Computed values

* PbK (I4_1/acd, #142): AMSET without the carriers' screening of phonons (r2SCAN's bands fitted to HSE06's, with spin-orbit coupling) Fröhlich scattering fraction for holes in the impurity-free crystal at 600 K 97 %, p-type power factor anisotropy at 600 K (AMSET, best-axis peak over worst-axis value at the same doping) 1.5, AMSET best-axis power factor S²σ at optimal hole doping at 600 K 3.1 μW/(cm K²), p-type conductivity at p = 10¹⁹ cm⁻³ and 600 K (AMSET) 7 S/cm, μ_p from AMSET at 600 K and 10¹⁹ holes/cm³ 5 cm²/Vs
* Cu2MgSiSe4 (Pmn21): AMSET without the carriers' screening of phonons (r2SCAN's bands fitted to HSE06's, with spin-orbit coupling) Fröhlich scattering fraction for holes in the impurity-free crystal at 600 K 97 %, p-type power factor anisotropy at 600 K (AMSET, best-axis peak over worst-axis value at the same doping) 4.3, AMSET best-axis power factor S²σ at optimal hole doping at 600 K 16.1 μW/(cm K²), p-type conductivity at p = 10¹⁹ cm⁻³ and 600 K (AMSET) 17 S/cm, μ_p from AMSET at 600 K and 10¹⁹ holes/cm³ 11 cm²/Vs
* Al2Cu2Te3Se (C2, #5): AMSET without the carriers' screening of phonons (r2SCAN's bands fitted to HSE06's, with spin-orbit coupling) Fröhlich scattering fraction for holes in the impurity-free crystal at 600 K 95 %, p-type power factor anisotropy at 600 K (AMSET, best-axis peak over worst-axis value at the same doping) 1.1, AMSET best-axis power factor S²σ at optimal hole doping at 600 K 21.8 μW/(cm K²), p-type conductivity at p = 10¹⁹ cm⁻³ and 600 K (AMSET) 57 S/cm, μ_p from AMSET at 600 K and 10¹⁹ holes/cm³ 35 cm²/Vs
* SnBi2Se4 (R-3m, #166): AMSET without the carriers' screening of phonons (r2SCAN's bands fitted to HSE06's, with spin-orbit coupling) Fröhlich scattering fraction for holes in the impurity-free crystal at 600 K 88 %, p-type power factor anisotropy at 600 K (AMSET, best-axis peak over worst-axis value at the same doping) 1.2, AMSET best-axis power factor S²σ at optimal hole doping at 600 K 32.1 μW/(cm K²), p-type conductivity at p = 10¹⁹ cm⁻³ and 600 K (AMSET) 110 S/cm, μ_p from AMSET at 600 K and 10¹⁹ holes/cm³ 45 cm²/Vs
* ZnHgSeS (R3m, #160): AMSET without the carriers' screening of phonons (r2SCAN's bands fitted to HSE06's, with spin-orbit coupling) Fröhlich scattering fraction for holes in the impurity-free crystal at 600 K 94 %, p-type power factor anisotropy at 600 K (AMSET, best-axis peak over worst-axis value at the same doping) 1.1, AMSET best-axis power factor S²σ at optimal hole doping at 600 K 15.0 μW/(cm K²), p-type conductivity at p = 10¹⁹ cm⁻³ and 600 K (AMSET) 17 S/cm, μ_p from AMSET at 600 K and 10¹⁹ holes/cm³ 10 cm²/Vs
* ZnAg2SiO4 (Pc, #7): AMSET without the carriers' screening of phonons (r2SCAN's bands fitted to HSE06's, with spin-orbit coupling) Fröhlich scattering fraction for holes in the impurity-free crystal at 600 K 84 %, p-type power factor anisotropy at 600 K (AMSET, best-axis peak over worst-axis value at the same doping) 3.9, AMSET best-axis power factor S²σ at optimal hole doping at 600 K 2.9 μW/(cm K²), p-type conductivity at p = 10¹⁹ cm⁻³ and 600 K (AMSET) 0.00 S/cm, μ_p from AMSET at 600 K and 10¹⁹ holes/cm³ 0.0 cm²/Vs
* Al2SbAs (I-42d): AMSET without the carriers' screening of phonons (r2SCAN's bands fitted to HSE06's, with spin-orbit coupling) Fröhlich scattering fraction for holes in the impurity-free crystal at 600 K 86 %, p-type power factor anisotropy at 600 K (AMSET, best-axis peak over worst-axis value at the same doping) 1.0, AMSET best-axis power factor S²σ at optimal hole doping at 600 K 29.8 μW/(cm K²), p-type conductivity at p = 10¹⁹ cm⁻³ and 600 K (AMSET) 76 S/cm, μ_p from AMSET at 600 K and 10¹⁹ holes/cm³ 48 cm²/Vs
* Sn2SrO3 (Pnma, #62): AMSET without the carriers' screening of phonons (r2SCAN's bands fitted to HSE06's, with spin-orbit coupling) Fröhlich scattering fraction for holes in the impurity-free crystal at 600 K 95 %, p-type power factor anisotropy at 600 K (AMSET, best-axis peak over worst-axis value at the same doping) 7.7, AMSET best-axis power factor S²σ at optimal hole doping at 600 K 6.2 μW/(cm K²), p-type conductivity at p = 10¹⁹ cm⁻³ and 600 K (AMSET) 9 S/cm, μ_p from AMSET at 600 K and 10¹⁹ holes/cm³ 5 cm²/Vs
* NaP5 (Pnma, #62): AMSET without the carriers' screening of phonons (r2SCAN's bands fitted to HSE06's, with spin-orbit coupling) Fröhlich scattering fraction for holes in the impurity-free crystal at 600 K 98 %, p-type power factor anisotropy at 600 K (AMSET, best-axis peak over worst-axis value at the same doping) 1.9, AMSET best-axis power factor S²σ at optimal hole doping at 600 K 8.1 μW/(cm K²), p-type conductivity at p = 10¹⁹ cm⁻³ and 600 K (AMSET) 8 S/cm, μ_p from AMSET at 600 K and 10¹⁹ holes/cm³ 5 cm²/Vs
* Hg2MgSe3 (Imm2, #44): AMSET without the carriers' screening of phonons (r2SCAN's bands fitted to HSE06's, with spin-orbit coupling) Fröhlich scattering fraction for holes in the impurity-free crystal at 600 K 96 %, p-type power factor anisotropy at 600 K (AMSET, best-axis peak over worst-axis value at the same doping) 2.0, AMSET best-axis power factor S²σ at optimal hole doping at 600 K 12.8 μW/(cm K²), p-type conductivity at p = 10¹⁹ cm⁻³ and 600 K (AMSET) 12 S/cm, μ_p from AMSET at 600 K and 10¹⁹ holes/cm³ 7 cm²/Vs
* Sn2Ca6NF (Fm-3m, #225): AMSET without the carriers' screening of phonons (r2SCAN's bands fitted to HSE06's, with spin-orbit coupling) Fröhlich scattering fraction for holes in the impurity-free crystal at 600 K 98 %, p-type power factor anisotropy at 600 K (AMSET, best-axis peak over worst-axis value at the same doping) 1.0, AMSET best-axis power factor S²σ at optimal hole doping at 600 K 15.7 μW/(cm K²), p-type conductivity at p = 10¹⁹ cm⁻³ and 600 K (AMSET) 170 S/cm, μ_p from AMSET at 600 K and 10¹⁹ holes/cm³ 106 cm²/Vs
* trigonal Y2O2S: AMSET without the carriers' screening of phonons (r2SCAN's bands fitted to HSE06's, with spin-orbit coupling) Fröhlich scattering fraction for holes in the impurity-free crystal at 600 K 89 %, p-type power factor anisotropy at 600 K (AMSET, best-axis peak over worst-axis value at the same doping) 16.2, AMSET best-axis power factor S²σ at optimal hole doping at 600 K 7.9 μW/(cm K²), p-type conductivity at p = 10¹⁹ cm⁻³ and 600 K (AMSET) 6 S/cm, μ_p from AMSET at 600 K and 10¹⁹ holes/cm³ 4 cm²/Vs
* Cu2CdSiSe2S2 (C2): AMSET without the carriers' screening of phonons (r2SCAN's bands fitted to HSE06's, with spin-orbit coupling) Fröhlich scattering fraction for holes in the impurity-free crystal at 600 K 96 %, p-type power factor anisotropy at 600 K (AMSET, best-axis peak over worst-axis value at the same doping) 1.5, AMSET best-axis power factor S²σ at optimal hole doping at 600 K 26.1 μW/(cm K²), p-type conductivity at p = 10¹⁹ cm⁻³ and 600 K (AMSET) 17 S/cm, μ_p from AMSET at 600 K and 10¹⁹ holes/cm³ 10 cm²/Vs
* chalcopyrite SnCdP2 (I-42d, #122): AMSET without the carriers' screening of phonons (r2SCAN's bands fitted to HSE06's, with spin-orbit coupling) Fröhlich scattering fraction for holes in the impurity-free crystal at 600 K 90 %, p-type power factor anisotropy at 600 K (AMSET, best-axis peak over worst-axis value at the same doping) 1.1, AMSET best-axis power factor S²σ at optimal hole doping at 600 K 42.4 μW/(cm K²), p-type conductivity at p = 10¹⁹ cm⁻³ and 600 K (AMSET) 72 S/cm, μ_p from AMSET at 600 K and 10¹⁹ holes/cm³ 45 cm²/Vs
* InNaO2 (R-3m, #166): AMSET without the carriers' screening of phonons (r2SCAN's bands fitted to HSE06's, with spin-orbit coupling) Fröhlich scattering fraction for holes in the impurity-free crystal at 600 K 92 %, p-type power factor anisotropy at 600 K (AMSET, best-axis peak over worst-axis value at the same doping) 7.4, AMSET best-axis power factor S²σ at optimal hole doping at 600 K 11.4 μW/(cm K²), p-type conductivity at p = 10¹⁹ cm⁻³ and 600 K (AMSET) 1 S/cm, μ_p from AMSET at 600 K and 10¹⁹ holes/cm³ 1 cm²/Vs
* AsS2 (P2_1, #4): AMSET without the carriers' screening of phonons (r2SCAN's bands fitted to HSE06's, with spin-orbit coupling) Fröhlich scattering fraction for holes in the impurity-free crystal at 600 K 96 %, p-type power factor anisotropy at 600 K (AMSET, best-axis peak over worst-axis value at the same doping) 6.3, AMSET best-axis power factor S²σ at optimal hole doping at 600 K 9.1 μW/(cm K²), p-type conductivity at p = 10¹⁹ cm⁻³ and 600 K (AMSET) 12 S/cm, μ_p from AMSET at 600 K and 10¹⁹ holes/cm³ 7 cm²/Vs
* NaP2 (C2/m, #12): AMSET without the carriers' screening of phonons (r2SCAN's bands fitted to HSE06's, with spin-orbit coupling) Fröhlich scattering fraction for holes in the impurity-free crystal at 600 K 98 %, p-type power factor anisotropy at 600 K (AMSET, best-axis peak over worst-axis value at the same doping) 2.8, AMSET best-axis power factor S²σ at optimal hole doping at 600 K 7.6 μW/(cm K²), p-type conductivity at p = 10¹⁹ cm⁻³ and 600 K (AMSET) 17 S/cm, μ_p from AMSET at 600 K and 10¹⁹ holes/cm³ 11 cm²/Vs
* CuBS2 (I-42d, #122): AMSET without the carriers' screening of phonons (r2SCAN's bands fitted to HSE06's, with spin-orbit coupling) Fröhlich scattering fraction for holes in the impurity-free crystal at 600 K 97 %, p-type power factor anisotropy at 600 K (AMSET, best-axis peak over worst-axis value at the same doping) 1.8, AMSET best-axis power factor S²σ at optimal hole doping at 600 K 44.6 μW/(cm K²), p-type conductivity at p = 10¹⁹ cm⁻³ and 600 K (AMSET) 26 S/cm, μ_p from AMSET at 600 K and 10¹⁹ holes/cm³ 16 cm²/Vs
* WK2Se4 (Pnma, #62): AMSET without the carriers' screening of phonons (r2SCAN's bands fitted to HSE06's, with spin-orbit coupling) Fröhlich scattering fraction for holes in the impurity-free crystal at 600 K 98 %, p-type power factor anisotropy at 600 K (AMSET, best-axis peak over worst-axis value at the same doping) 22.3, AMSET best-axis power factor S²σ at optimal hole doping at 600 K 5.8 μW/(cm K²), p-type conductivity at p = 10¹⁹ cm⁻³ and 600 K (AMSET) 4 S/cm, μ_p from AMSET at 600 K and 10¹⁹ holes/cm³ 2 cm²/Vs
* InGeTe3 (P-31m, #162): AMSET without the carriers' screening of phonons (r2SCAN's bands fitted to HSE06's, with spin-orbit coupling) Fröhlich scattering fraction for holes in the impurity-free crystal at 600 K 94 %, p-type power factor anisotropy at 600 K (AMSET, best-axis peak over worst-axis value at the same doping) 1.6, AMSET best-axis power factor S²σ at optimal hole doping at 600 K 22.0 μW/(cm K²), p-type conductivity at p = 10¹⁹ cm⁻³ and 600 K (AMSET) 78 S/cm, μ_p from AMSET at 600 K and 10¹⁹ holes/cm³ 49 cm²/Vs
* chalcopyrite AlCuS2 (I-42d, #122): AMSET without the carriers' screening of phonons (r2SCAN's bands fitted to HSE06's, with spin-orbit coupling) Fröhlich scattering fraction for holes in the impurity-free crystal at 600 K 98 %, p-type power factor anisotropy at 600 K (AMSET, best-axis peak over worst-axis value at the same doping) 1.1, AMSET best-axis power factor S²σ at optimal hole doping at 600 K 14.7 μW/(cm K²), p-type conductivity at p = 10¹⁹ cm⁻³ and 600 K (AMSET) 8 S/cm, μ_p from AMSET at 600 K and 10¹⁹ holes/cm³ 5 cm²/Vs
* CdBeS2 (I-42d): AMSET without the carriers' screening of phonons (r2SCAN's bands fitted to HSE06's, with spin-orbit coupling) Fröhlich scattering fraction for holes in the impurity-free crystal at 600 K 97 %, p-type power factor anisotropy at 600 K (AMSET, best-axis peak over worst-axis value at the same doping) 1.0, AMSET best-axis power factor S²σ at optimal hole doping at 600 K 11.2 μW/(cm K²), p-type conductivity at p = 10¹⁹ cm⁻³ and 600 K (AMSET) 9 S/cm, μ_p from AMSET at 600 K and 10¹⁹ holes/cm³ 6 cm²/Vs
* stannite ZnCu2SiTe4: AMSET without the carriers' screening of phonons (r2SCAN's bands fitted to HSE06's, with spin-orbit coupling) Fröhlich scattering fraction for holes in the impurity-free crystal at 600 K 89 %, p-type power factor anisotropy at 600 K (AMSET, best-axis peak over worst-axis value at the same doping) 1.1, AMSET best-axis power factor S²σ at optimal hole doping at 600 K 31.5 μW/(cm K²), p-type conductivity at p = 10¹⁹ cm⁻³ and 600 K (AMSET) 148 S/cm, μ_p from AMSET at 600 K and 10¹⁹ holes/cm³ 92 cm²/Vs
* rocksalt CaPo: AMSET without the carriers' screening of phonons (r2SCAN's bands fitted to HSE06's, with spin-orbit coupling) Fröhlich scattering fraction for holes in the impurity-free crystal at 600 K 97 %, p-type power factor anisotropy at 600 K (AMSET, best-axis peak over worst-axis value at the same doping) 1.0, AMSET best-axis power factor S²σ at optimal hole doping at 600 K 6.1 μW/(cm K²), p-type conductivity at p = 10¹⁹ cm⁻³ and 600 K (AMSET) 39 S/cm, μ_p from AMSET at 600 K and 10¹⁹ holes/cm³ 25 cm²/Vs